Calculated properties

Calculations on PtCu2 (space group Fm-3m, cubic) with HSE06 yield a softest optical mode frequency at q = 0 (negative if unstable) of 168.2 1/cm. Calculations on CsGaAsH (space group P3m1, trigonal) (on the lattice of CsGaPH) with PBEsol yield a softest optical mode frequency at q = 0 (negative if unstable) of 69.39 1/cm. With r²SCAN, we obtain for Ti2V3Mn (space group R-3m, rhombohedral) a softest optical mode frequency at q = 0 (negative if unstable) of 167.2 1/cm. With PET-MAD-S 1.6 (machine-learned potential), we obtain for Ba2N2F (space group C2/c, monoclinic) (+2% biaxial strain in the (001) plane, other dimensions held) a softest optical mode frequency at q = 0 (negative if unstable) of 69.09 1/cm. With SevenNet-l3i5 (machine-learned potential), we obtain for Y2In2S (space group R-3m, rhombohedral) a softest optical mode frequency at q = 0 (negative if unstable) of 38.76 1/cm. Calculations on Sr2GeSiN4 (space group I-4, tetragonal) with PBEsol yield a softest optical mode frequency at q = 0 (negative if unstable) of 130.3 1/cm, an average high-frequency dielectric constant of 5.481, a long-wavelength refractive index n_∞ averaged over polarisation directions of 2.341 and an optical anisotropy Δn (n_e − n_o) of -0.098. With PBEsol, we obtain for TiGeO4 (space group Cmmm, orthorhombic) a softest optical mode frequency at q = 0 (negative if unstable) of 103.8 1/cm. With PBEsol, we obtain for CuAu2AgIn (space group P3m1, trigonal) a softest optical mode frequency at q = 0 (negative if unstable) of 48.70 1/cm.